Task: estimate the DFT-HSE06 result for RbKNbF6 (P-31c).
Answer: sizes of the largest moments within atomic spheres (Nb) 0.49 μB

Q: What does DFT-r2SCAN give for LuRuAsO (P4/nmm)?
A: The volume is 15.7 Å³/atom.

Q: What does DFT-r2SCAN give for Zn7GaAl4 (P-3m1, trigonal)?
A: The elastic constant (C11) is 116 GPa, the elastic constant (C12) is 53.3 GPa, the elastic constant (C13) is 84.6 GPa, the elastic constant (C33) is 107 GPa, the elastic constant (C44) is 52.5 GPa and the elastic constant (C14) is -18.6 GPa.

Task: estimate the DFT-r2SCAN result for Cu4In (I4/m) (remark: metallic, and in good metals electrons carry most of the heat).
Answer: bulk over shear modulus 5.39, longitudinal sound speed 4.24 km/s, transverse sound speed 1.64 km/s, mean sound speed 1.85 km/s, Debye temperature 233 K and minimum lattice thermal conductivity 0.74 W/(m K)

Task: estimate the r2SCAN+U result for Rb2CoF6 (Fm-3m).
Answer: magnetisation 0.078 T

Task: estimate the DFT-r2SCAN result for La3Pd13B2 (P6/mmm, hexagonal).
Answer: mean Bader charge (La) 1.67 e, mean Bader charge (Pd) -0.40 e and mean Bader charge (B) 0.09 e

Q: What does r2SCAN+U+rVV10 give for CsSnVBr6 (P312)?
A: The mean Bader basin volume (Cs) is 39.5 Å³, the mean Bader basin volume (Sn) is 19.5 Å³, the mean Bader basin volume (V) is 11.6 Å³ and the mean Bader basin volume (Br) is 38.6 Å³.

Q: What does DFT-r2SCAN give for cubic antiperovskite trisodium oxybromide?
A: The gap slope with pressure is 95.1 meV/GPa, the calculated gap slope with log volume is -3.43 eV, the calculated least direct gap slope with log volume is -3.43 eV and the hydrostatic bulk modulus is 36.1 GPa.
In the lab, Na3OBr (Pm-3m) shows a bulk modulus of 58.6 GPa (cubic).